Calculated properties

- Pb2TiHfO6 in Amm2: DFT-PBEsol (remark: doubtful) electron effective mass 1.00 electron masses
- LaLuO3 in P3m1: DFT-PBEsol electron effective mass 1.07 electron masses
- YLuO3 in R3c, #161, +1.5% uniaxial strain along [11-20]: DFT-PBE electron effective mass 0.45 electron masses
- delafossite CuTaN2 in R-3m, -2% uniaxial strain along [1-100]: DFT-PBE (remark: doubtful) electron effective mass 0.37 electron masses
- cinnabar (HgS) in P3221, -2.25% biaxial strain in the (10-10) plane: PBE+D3 electron effective mass 0.72 electron masses; vs experiment: unstrained HgS (sphalerite, F-43m): electron mass 0.045 m_e
- ordered Al0.75In0.25P in P-43m, #215: DFT (LDA) electron effective mass 0.46 electron masses
- Ba2LaNbO6 in C2/m, -3% biaxial strain in the (100) plane, other dimensions held: DFT-PBEsol electron effective mass 0.75 electron masses
- novgorodovaite (CaCH2O3Cl), +1% biaxial strain in the (001) plane: DFT-PBEsol (remark: doubtful) electron effective mass 4.24 electron masses